Computed values

MoCl6 (P-31m) (under 1.5 GPa pressure) was studied in rVV10, where its calculated smallest valence-to-conduction band gap at the same k-point equals 0.773 eV.